Computed values

crystal, system, functional, remark, result
bare α-Al2O3(0001), "band of the rock of CH3 bonded to Si (mixed with the antisymmetric Si-C stretch of CH3 bonded to Si; the 3rd highest in wavenumber of 4 such; one mode per cell) at the reacting site after the step SiMe3Cl → SiMe3* + Cl*, 1.4 nm² cell", DFT (PBEsol), "not checked against measurements; other bonds also changed, which the equation doesn't show; the product may have lower forms", IR intensity per cell from the dynamic dipole normal to the surface 5.6 km/mol
β-Si3N4, "B–Ti complex (B_Si–Ti_Si), lowest-energy structure taken separately for each charge", HSE06 hybrid DFT, the pair may not be bound; the supercell may bias an open shell's anisotropy; not checked against measurements, "change in defect formation energy at -1.5% volumetric strain under hydrostatic deformation, charge state -2, Fermi level at the VBM 60 meV; change in defect formation energy at +1.5% volumetric strain under hydrostatic deformation, charge state -2, Fermi level at the VBM -70 meV; formation enthalpy change of the defect in charge state -2 with -2% equibiaxial strain in the (001) plane, Fermi energy at the valence-band edge -72 meV; formation enthalpy change of the defect in charge state -2 with +2% equibiaxial strain in the (001) plane, Fermi energy at the valence-band edge -76 meV; formation enthalpy change of the defect in charge state -2 with uniaxial loading along [100] to -1% strain, preferred orientation, Fermi energy at the valence-band edge -50 meV; formation enthalpy change of the defect in charge state -2 with uniaxial loading along [100] to +1% strain, preferred orientation, Fermi energy at the valence-band edge -67 meV"
"HfS2(P-3m1):Br_S 5.56%, 1.7×10²¹ cm⁻³", "periodically doped bulk layered solid, neutral dopants, cell held at the pristine r2SCAN+rVV10 size and shape, no spin-orbit interaction", TASK on r2SCAN+rVV10 geometries, not checked against measurements, "E_F − E_C (rigid-band approximation, undoped host at the same electron concentration) 0.189 eV; density of states at E_F with the host bands unperturbed and E_F shifted to give the same electron concentration 1.6e+22 per eV per cm³"
cubic diamond (C), "substitutional Cd atom (Cd_C), charge 0, spin 1, about C3v symmetry, nucleus: C with 4 C at 1.48 to 1.56 Å, 1.48 Å from the atom with the most spin, mean of 3 alike", HSE06 hybrid DFT, -, ¹³C hyperfine A-tensor eigenvalue closest to zero -7.88 MHz; principal ¹³C hyperfine coupling constant of intermediate magnitude -9.51 MHz; principal ¹³C hyperfine coupling constant of largest magnitude -10.1 MHz; core spin-polarisation contribution to the ¹³C Fermi contact term 0.71 MHz
amorphous In-Ga-Zn-O (In:Ga:Zn = 1:2:1), "Ga atom (with a share of the trapped electrons; neighbours O at 1.88, 1.89 and 1.92 Å; nearest metal Zn at 2.35 Å; 3.81 Å from the defect) at interstitial H (charge -1; as a hydroxyl; nearest metals Ga at 2.2 Å, Zn at 2.4 Å, Zn at 2.5 Å, Ga at 2.5 Å and Zn at 2.6 Å)", r2SCAN meta-GGA, "not checked against measurements; a learned potential made the glass; metals trap two of the electrons, and in HSE06 such forms are almost never as stable as charge +1; includes a lasting rearrangement of the glass; without the cell's charged background, about 0.2 eV higher per unit of positive charge; with the core hole its sign may differ", "ΔE_B(Ga 1s, initial state) with respect to the pristine-film Ga average -0.65 eV; initial-state contribution to the Ga 1s binding energy shift, referenced to the same atom with no defect present -0.83 eV"
non-crystalline Ga-Zn oxide of metal composition Ga:Zn = 2:1, "Zn atom (neighbours O at 1.87, 1.92 and 1.93 Å; nearest metal Ga at 3.01 Å; 2.61 Å from the defect) at an O vacancy (charge +2; the missing O was bonded to 2 Ga and 1 Zn; nearest metals Zn at 2.6 Å, Zn at 3.0 Å, Ga at 3.1 Å, Ga at 3.2 Å and Ga at 3.6 Å)", r2SCAN meta-GGA, such values missed their lab check; a learned potential made the glass, ⁶⁷Zn quadrupolar coupling constant C_Q 53.2 MHz; EFG tensor asymmetry 0.16
M-phase (P21/c) ZrO2 (-111) film with 6 layers of metal ions and vacuum on both sides, "bare, defects per 44 Å²: 2 Lu on Zr and 1 V_O, dopant position: cation layer 1 (surface)", r2SCAN+rVV10, not checked against measurements, dopant-induced mean bond-vector change of cation layer 1 (layers counted from the face near the dopants) 0.41 angstrom; dopant-induced mean bond-vector change of cation layer 2 (layers counted from the face near the dopants) 0.07 angstrom; dopant-induced mean bond-vector change of cation layer 3 (layers counted from the face near the dopants) 0.02 angstrom; dopant-induced mean bond-vector change of cation layer 4 (layers counted from the face near the dopants) 0.01 angstrom; dopant-induced mean bond-vector change of cation layer 5 (layers counted from the face near the dopants) 0.00 angstrom; dopant-induced mean bond-vector change of cation layer 6 (layers counted from the face near the dopants) 0.00 angstrom
clean Ir(111), "C atom (bonded to 3 H and B, and to Ir of the surface; one of 3 alike) of intact adsorbed BMe3, surface coverage 0.98 nm⁻²", r2SCAN ΔSCF on r2SCAN+rVV10 geometries, "its lab check passed, but had no case like this; at best metastable, as a reacted form is lower", C 1s core-level binding energy relative to E_F (calibrated against one experimental peak) 283.64 eV